Calculated properties

- cubic O3Y2: PET-OMAD, Reuss's bound at 300 K, on a structure that the potential relaxed and DFT didn't K_0 139 GPa [lab value: bulk modulus = 145 GPa]
- hexagonal close-packed Zn: revTPSS K_0 94 GPa [lab value: bulk modulus = 59.8 GPa (300 K)]